Simulation summary

Within r²SCAN, an O atom (bonded to 3 Ga; 2.88 Å from the defect) at interstitial H (charge -1; as a hydroxyl; nearest metals Ga at 2.5 Å, Ga at 2.6 Å, Ga at 2.9 Å, Ga at 3.2 Å and Ga at 3.2 Å) in amorphous Ga2O3 (a-Ga2O3) (remark: not checked against measurements; a learned potential made the glass; it may ionize in a larger cell; metals trap two of the electrons; without the cell's charged background, about 0.2 eV higher per unit of positive charge; with the core hole its sign may differ) is found to have an initial-state chemical shift of the O 1s binding energy from its mean in the defect-free film of -0.48 eV and an initial-state ΔBE(O 1s) vs. the same atom without the defect of -0.81 eV.

An In atom (with a share of the trapped electrons; neighbours O at 2.15, 2.17 and 2.22 Å; nearest metal In at 2.98 Å; 1.74 Å from the defect) at an O vacancy holding one H (charge -1; as H on metal; the missing O was bonded to 4 In; nearest metals In at 1.7 Å, In at 1.9 Å, In at 2.6 Å, In at 2.6 Å and In at 4.0 Å) in amorphous 10:1:1 indium-gallium-zinc oxide was studied in HSE06 ΔSCF on r²SCAN geometries (remark: not checked against measurements; a learned potential made the glass; it may ionize in a larger cell; metals trap two of the electrons, and in HSE06 such forms are almost never as stable as charge +1; without the cell's charged background, about 0.2 eV higher per unit of positive charge), where its In 3d chemical shift in binding energy, referenced to the average of all In sites in the defect-free film equals -0.10 eV.

near-surface outward diffusion of atomic N in the Al-terminated Al3Ti(110) slab (initial state: most stable subsurface site down to 2.15 Å, final state: most stable surface site, 1.4 N atoms nm⁻²) was studied in r²SCAN+rVV10 on rescaled rev-vdW-DF2 geometries (remark: not checked against measurements), where its E_a (overall, without ZPE) equals 1.08 eV.

the reaction Hf(CH3O)(MeCp)2(CH3)* → Hf(MeCp)2(CH3)* + CH3O* on Si-terminated HfSi(210) (axes b < c < a) was studied in harmonic transition-state theory on optB88-vdW//rev-vdW-DF2 (remark: the same calculation in rev-vdW-DF2 missed its lab check on barriers; DFT didn't follow the whole path), where its log10 k_fwd (s⁻¹) at 200 °C equals 8.6, its log10 k_fwd (s⁻¹) at 300 °C equals 9.3, its log10 k_fwd (s⁻¹) at 400 °C equals 9.8, its log10 of the reverse reaction rate per site in s⁻¹ at unit coverages and 300 °C equals 6.4 and its log10 of the reaction probability per gas-surface collision at 300 °C equals 0.0.

the transition state of the gas-phase protolysis SiH2ClF + HF → SiH2F2 + HCl (singlet path) was studied in ωB97X-D3(BJ), where its H-Cl distance (forming bond) equals 1.78 angstrom and its BO_Mayer(H–Cl) of the forming bond equals 0.27.

An O atom (bonded to 3 Si at 1.73 to 1.96 Å; 0.4 Å from the defect's centre; 1.1 Å into the 4H-SiC from the interface) at a C vacancy (charge 0; 0.8 Å into the 4H-SiC from the interface) in a stack of SiO2 on 4H-SiC(11-20) was studied in HSE (remark: one small model of the interface; atoms move off their sites), where its O IAO charge (ground state) equals -0.81 e.

Within transition-state theory with Eckart tunneling on ωB97M-V//ωB97X-D3(BJ), the gas-phase protolysis RhCl(PF3)2 + (CH3)2NNH2 → Rh(CH3N(CH3)NH)(PF3)2 + HCl (remark: this method missed its lab check on rates; overstated, as the saddle lies below the reactants; the pair may be trapped as a complex) is found to have a log10 k_HPL at 100 °C (k in cm³/molecule/s) of -10.2, a log10 k_HPL at 200 °C (k in cm³/molecule/s) of -11.4, a log10 k_HPL at 300 °C (k in cm³/molecule/s) of -12.2 and a log10 k_HPL at 400 °C (k in cm³/molecule/s) of -12.8.

Within r²SCAN, an As vacancy with added Cl near the interface of Al2O3 on cation-terminated In0.5Ga0.5As(001) (2.0 Å into the In0.5Ga0.5As from interface 1, the upper cation-terminated (001) face of In0.5Ga0.5As against Al2O3) (remark: one site in one model; one charge is only metastable; the same calculation in HSE06 missed its lab check) is found to have a defect transition level (+2/+1) above E_V of In0.5Ga0.5As of 0.67 eV and a defect transition level (+2/0) above E_V of In0.5Ga0.5As of 0.38 eV.

The reaction Si-H + HCl → Si-Cl + H2 of one molecule with one Si-H bond in Si-rich hydrogenated amorphous silicon nitride (a-SiN:H, 13 at.% H, Si52N56H16 supercell) (representative 1.48 Å bond, attacked Si with 1 H, 2 N and 1 Si neighbours, leaving H with 1 Si neighbours) was studied in rev-vdW-DF2 on r²SCAN+rVV10 geometries (remark: the same calculation in r2SCAN+rVV10 missed its lab check on reaction energies; the glass is a bond-switching model), where its overall reaction energy from the separated molecule and glass to the reacted glass and gaseous by-product (negative if exothermic) equals -0.33 eV.

Within HSE06 on r²SCAN geometries, an O atom (bonded to 1 In and 2 Ga; 2.45 Å from the defect) at an O vacancy with one H 3.4 Å away (charge -1; as H on metal; the missing O was bonded to 3 In and 1 Ga; the metals nearest to the vacant site are Ga at 1.5 Å, Zn at 1.9 Å, Ga at 2.2 Å, Zn at 3.2 Å and Ga at 3.3 Å) in amorphous InGaZnO4 (a-InGaZnO4) (remark: such values missed their lab check; a learned potential made the glass; metals trap two of the electrons, and in HSE06 such forms are almost never as stable as charge +1) is found to have an oxygen-17 quadrupolar coupling C_Q of 6.52 MHz.

Within r²SCAN, an O atom (bonded to 2 Ga and 1 Zn; 2.60 Å from the defect) at an O vacancy with one H 2.5 Å away (charge -1; as H on metal; the missing O was bonded to 2 In, 1 Ga and 1 Zn; the metals nearest to the vacant site are In at 1.8 Å, In at 1.9 Å, Ga at 2.3 Å, Zn at 2.5 Å and Zn at 3.7 Å) in amorphous 1:3:2 indium-gallium-zinc oxide (remark: such values missed their lab check; a learned potential made the glass; metals trap two of the electrons, and in HSE06 such forms are almost never as stable as charge +1) is found to have an oxygen-17 quadrupolar coupling C_Q of -4.63 MHz and a η_Q of 0.79.

An O atom (bonded to 2 In, 1 Ga and 1 Zn at 1.95 to 2.22 Å) in amorphous In-Ga-Zn oxide (In:Ga:Zn = 3:1:1) (defect-free, quenched sample 8) was studied in LAK on r²SCAN geometries (remark: such values missed their lab check; a learned potential made the glass), where its oxygen-17 quadrupolar coupling C_Q equals -2.36 MHz.

The zinc–fluorine complex (Zn_Si–F_i) in elemental silicon (total magnetic moment 2 μB for q = +1 and 1 μB for q = 0) was studied in HISS + one-dimensional multiphonon theory with HSE06 coupling (remark: the spin is unsure; from an extrapolated curve; such values missed their lab check badly, and real capture can be far faster), where its direct multiphonon hole capture cross-section at 300 K, charge state 0 equals 4.1e-14 cm².

The aluminum–nitrogen complex (Al_Hf–N_O) in orthorhombic hafnium(IV) oxide [#29] (charge +3, spin 1/2, on the O site with 3 Hf at a mean 2.10 Å, about C1 symmetry, nucleus: Hf with 7 O at 2.09 to 2.25 Å, 3.17 Å from the atom with the most spin) was studied in r²SCAN on HSE06 geometries (remark: the electron may be partly the host's own), where its Voronoi spin population of the atom equals 0.005 electrons.

The iron–scandium complex (Fe_Ga–Sc_Ga) in gallium mononitride (charge 0, spin 5/2, about C1 symmetry, nucleus: Sc with 4 N at 2.05 to 2.07 Å, part of the defect, 3.21 Å from the atom with the most spin) was studied in PBEsol on HSE06 geometries (remark: not checked against measurements), where its C_Q(⁴⁵Sc) equals -5.45 MHz.

A Hf atom (bonded to 6 O at 2.00 to 2.37 Å; 2.3 Å from the defect's centre; 3.6 Å into the amorphous HfO2 from the interface) at an O vacancy with added 2 H (charge +4; 5.3 Å into the amorphous HfO2 from the interface) in a stack of a-HfO2-coated a-InGaZnO4 was studied in r²SCAN ΔSCF on HSE06 geometries (remark: atoms' shifts narrowly missed their lab check; one small model of the interface; includes a wider rearrangement of the stack; the passivant doesn't stay bonded at the defect; the frozen core made Hf's shifts 21% too large in test molecules), where its E_B − ⟨E_B⟩ for Hf 4f (average taken inside the amorphous HfO2 without the defect) equals 0.64 eV.

Within r²SCAN, the nitrogen–vacancy complex (N_O–v_O) in A-type lanthanum sesquioxide (charge 0, at a 4-fold site of O and a 6-fold site of O, Cs symmetry, local vibrational mode: the only one) (remark: may lie within the host's longitudinal optical band) is found to have a fraction of the mode's kinetic energy localized on the defect's N atom of 0.61 and an angle of the mode eigenvector to the crystallographic c axis at the defect's nitrogen atom of 89 deg.

Interstitial H next to interstitial O in bixbyite In2O3 [Ia-3] (net spin 0 μB at charge +1 and 1 μB at charge 0, in a metastable form at charge +1) was studied in HISS (remark: a lower electronic state was found; one charge is never the lowest (negative U); one vibration describes it poorly; such barriers missed their lab check, and real ones can be far lower), where its electron capture barrier E_b (classical, CCD, initial charge state q = +1) equals 0.82 eV.

the reaction SiH4* + I* → SiH3* + HI* on Si/Ti-terminated Ti5Si3(0001) was studied in rev-vdW-DF2 (remark: this method missed its lab check; the program warned about an electronic state; a much lower path may exist; the path's real top is probably higher; only an estimate, as no saddle converged), where its activation barrier from reactants adsorbed at infinite separation equals 3.09 eV.

Within r²SCAN-D4//ωB97X-D3(BJ), the entrance-channel complex for gas-phase formation of Ga(SiHClF)F2 from GaF3 and SiHCl by insertion (S = 0) (remark: not checked against measurements) is found to have an enthalpy relative to the separated reactants at 298 K of -150.9 kJ/mol.

Within HSE06 ΔSCF on HSE06+D3(BJ) geometries, an Al atom (bonded to 3 O at 1.68 to 1.81 Å and 1 S at 2.41 Å; bonded to the added S; 2.0 Å into the amorphous Al2O3 from the interface) at S on O's site (charge +2; 0.6 Å into the amorphous Al2O3 from the interface) in a stack of amorphous Al2O3 on monolayer MoS2 (remark: atoms' shifts narrowly missed their lab check; one small model of the interface; includes a wider rearrangement of the stack; atoms move off their sites; the frozen core made Al's shifts 12% off in test molecules) is found to have an E_B − ⟨E_B⟩ for Al 2p (average taken inside the amorphous Al2O3 without the defect) of 0.34 eV.

A Mo atom (bonded to 2 O and 2 Cl, and to S of the surface) of intact adsorbed MoO2Cl2 on bare zinc-blende ZnS(110) (areal coverage of 0.82 per square nanometer) was studied in r²SCAN ΔSCF on r²SCAN+rVV10 geometries (remark: not checked against measurements; less sure, as electrons probably drifted into a level that the hole pulls down; less sure for a transition metal in a compound), where its Mo 3d5/2 XPS chemical shift vs. Mo bonded to 2 O and 2 Cl in MoO2Cl2 vapor equals -2.22 eV and its final-state contribution to the Mo 3d5/2 core-level shift relative to Mo bonded to 2 O and 2 Cl in gas-phase MoO2Cl2 equals -2.88 eV.

the reaction Co(EtCp)* → Co* + (EtCp)* on Co/Si-terminated CoSi2(110) was studied in rev-vdW-DF2 (remark: this method missed its lab check), where its activation barrier relative to the adsorbed reactant equals 0.36 eV.

Within r²SCAN+rVV10//rev-vdW-DF2, CH2CCHNH on θ-CuAl2(101), Al/Cu termination (remark: the same calculation in rev-vdW-DF2 missed its lab check) is found to have a formation energy (gas-phase references: CH4, NH3, H2) of 3.40 eV.

Within r²SCAN on r²SCAN+rVV10 geometries, a surface O atom (bonded to Si, and to W of the adsorbate; 0.4 Å below the adsorbate-free surface's top heavy atom) beside the adsorbed product of the step O-W(NtBu)2(NMe2)* + O3 → O-W(NtBu)2(NMeCH2-OOOH)* (earlier: W(NtBu)2(NMe2)2 binds at O-H and loses NMe2 as HNMe2) on α-cristobalite SiO2(101) with 4.9 single silanols per nm² (coverage 0.61 per nm²) (remark: the product may have lower forms) is found to have an atoms-in-molecules (AIM) charge on O in the ground state of -1.43 e and a final-state Bader charge of O, including the core-hole charge of -0.83 e.

the gas-phase insertion Ti(CH3)2Cp2 + SiF2 → Ti(SiF2CH3)(CH3)Cp2 was studied in r²SCAN-D4//ωB97X-D3(BJ) (remark: the same calculation in ωB97M-V missed its lab check on transition metals' reaction enthalpies), where its 298 K reaction enthalpy equals -230.2 kJ/mol.

Within harmonic transition-state theory on r²SCAN+rVV10//rev-vdW-DF2, the reaction Ni(CH2CHCH2)(Cp)* → Ni(Cp)* + CH2CHCH2* on Ni-terminated δ-Ni2Si(100) (axes b < a < c) precovered with 7.6 H per nm² (slab area 1.05 × 10⁻¹⁴ cm² per cell) (remark: the same calculation in rev-vdW-DF2 missed its lab check on clean surfaces' barriers; the layer rearranges into a higher form than its reference, and a lower one may exist; an adsorbate's ring lies on the surface, and has nearly left its metal; close to its periodic image, so may depend on the cell's size; a lower path may have been missed; only an estimate, as no saddle converged; may be too fast, as any rise to the separated fragments isn't counted) is found to have a log10 k_fwd (s⁻¹) at 200 °C of 6.7, a log10 k_fwd (s⁻¹) at 300 °C of 8.0 and a log10 k_fwd (s⁻¹) at 400 °C of 8.9.

The lanthanum–titanium complex (La_Hf–Ti_Hf) in ordered Hf0.5Zr0.5O2 [#7] (polar orthorhombic phase, Hf and Zr in alternate (001) planes, charge 0, spin 1/2, about C1 symmetry, nucleus: Ti with 7 O at 1.86 to 2.40 Å, part of the defect, 2.16 Å from the atom with the most spin) was studied in r²SCAN on HSE06 geometries (remark: not checked against measurements; a lower, rearranged state exists), where its ⁴⁷Ti quadrupolar coupling constant equals 39.1 MHz.

Within r²SCAN, an O atom (bonded to 1 In and 3 Zn; 3.82 Å from the defect) at interstitial H (charge -1; as a hydroxyl; nearest metals Zn at 2.4 Å, Zn at 2.4 Å, Zn at 2.7 Å, Zn at 2.8 Å and Zn at 2.9 Å) in a-InZnO (In:Zn = 1:3) (remark: such values missed their lab check; a learned potential made the glass; it may ionize in a larger cell; metals trap two of the electrons, and in HSE06 such forms are almost never as stable as charge +1; includes a lasting rearrangement of the glass) is found to have an oxygen-17 quadrupolar coupling C_Q of 2.61 MHz and a η_Q of 0.49.

CH3CH(CH2)OH* dissociation to CH3C(CH2)OH* + H* at the (110) surface of tungsten was studied in rev-vdW-DF2 (remark: not checked against measurements), where its reaction energy for separately adsorbed reactants and products equals -0.68 eV.

Within LAK on r²SCAN geometries, an O atom (bonded to 1 Ga and 2 Zn at 1.81 to 1.95 Å) in a-GaZnO (Ga:Zn = 1:1) (quenched sample no. 3, free of defects) (remark: such values missed their lab check; a learned potential made the glass) is found to have an oxygen-17 quadrupolar coupling C_Q of 4.48 MHz.

The reaction B-C + HBr → B-Br + H-C of one molecule with one B-C bond in a-SiBCN containing 8 at.% H (Si28B24N54C8H10 cell) (at one 1.63 Å bond picked for a low transition state, with the attacked B bonded to 2 N and 1 C, and the leaving C to 3 B and 1 Si at angles of 99°, 117° and 120° to the bond, before the molecule comes) was studied in r²SCAN+rVV10 (remark: the glass is a bond-switching model), where its Bader charge on B at the site of attack equals 2.16 e and its Bader charge of the leaving carbon equals -2.66 e.